Computed values

Compound, Symmetry, Case, Theory, Result
Fe₄B₆O₁₃, I4̄3m, "temperature: 300, grain: 20", "Boltzmann equation in PET-OMat, on a structure that the potential relaxed and DFT didn't", "average lattice thermal conductivity at 300 K from the Boltzmann transport equation with a machine-learned potential 17.10 W m-1 K-1; largest eigenvalue of the κl tensor at 300 K (MLIP + BTE) 17.10 W m-1 K-1; lowest directional lattice thermal conductivity at 300 K from the Boltzmann transport equation with a machine-learning interatomic potential 17.10 W m-1 K-1; anisotropy factor κ_lat(max)/κ_lat(min) at T = 300 K from the BTE with MLIP force constants 1.00; isotopically pure mean κL at 300 K (MLIP, BTE) 17.25 W m-1 K-1; average phonon linewidth-to-frequency ratio at 300 K from the Boltzmann transport equation with a machine-learned interatomic potential 1.01 %"
Ni₂O₃ (nickel(III) oxide), P2/m, temperature: 300, Boltzmann equation in r²SCAN+U, "mean phonon Γ/ω (r2SCAN+U, 300 K) 0.8 %; proportion of κ_lat due to intermode phonon tunnelling at 300 K (Boltzmann transport, r²SCAN+U) 1.72 %"